Simulation summary

Compound	Space group	System	Theory	Remark	Result
CoPtB	Fmmm	-	PBE	-	density of states within about 0.2 eV of the Fermi energy 0.980 states/eV per atom; spin polarisation of the electronic states near the Fermi level -52.76 %; largest atomic spin magnetic moment 1.106 Bohr magnetons
TiIn3O6	R3, rhombohedral	-	SevenNet-l3i5 (machine-learned potential)	-	wavenumber of the lowest-lying optical phonon at the Brillouin zone centre (negative if imaginary) 102.6 cm-1
PdNiSn2	Pmc21	-	LDA	-	calculated bandgap 0.00 eV
GeSi3O8	C2/m, monoclinic	under biaxial strain of +2.25% in the (010) plane	PBE	-	average electron effective mass 0.40 m_e
Cu2ZnTiSe4	I-42m, tetragonal	-	PBEsol	-	E_f -0.55 eV per atom
MgGeN2	R3m, rhombohedral	-	BLYP	without LO-TO splitting	maximum zone-center phonon frequency (no LO-TO splitting) 746 cm-1
HfTiBr8	P2, monoclinic	fixed HfTiCl8 cell	PBE+D3(BJ)	-	avg. NN distance r_NN 2.458 Å; avg. 1NN shell distance (Br site) 2.553 Å
Sr2TiRuO6	P4/mmm, tetragonal	under biaxial strain of +2.4% in the (100) plane, other dimensions fixed	PET-OMat-S (machine-learned potential)	-	strain energy per atom 15.96 meV per atom; direction-averaged in-plane stress σ_ip (positive for tension) 8.175 GPa